Calculated properties

CuFeO(AsO4) [C2/c], transition: Néel / r2SCAN fit to orders, Monte Carlo / Néel temperature from energy mapping 261 K
LiCa3OsO6 [R-3c], transition: Néel / r2SCAN fit to orders, Monte Carlo / Néel temperature from energy mapping 123 K
Li2Co2(SO4)3 [Pbcn] / r2SCAN+U fit to orders, Monte Carlo / Néel temperature from energy mapping 11 K